First-principles data

hexagonal Zr (P63/mmc), interstitial nitrogen at the prism-plane ⟨a⟩-type edge dislocation, Burgers vector b = 1/3⟨11-20⟩, dislocation line ∥ [0001], glide plane (1-100), defect spacing along the line 10.2 Å
functional: DFT (PBEsol)
distance from N to its nearest atom (in the bulk): 2.22 Å
Löwdin charge of N (in the bulk): -0.62 e